compound, symmetry, case, method, result
Cu2Al2SeTe3, "C2, No. 5", -, SevenNet-l3i5 (machine-learned potential), energy of formation -0.41 eV per atom
ThCr2Si2-type HoFe2Si2, -, -, PBEsol, energy of formation -0.72 eV per atom
ZrSn4S2Se8, Cm, -, r2SCAN+D3(BJ), volume 25.8 Å³ per atom
AuAg4In, "P3m1, No. 156", "(11-20) face, film thickness 7.4 Å", r2SCAN, density of states within about 0.2 eV of the Fermi level 0.305 states/eV per atom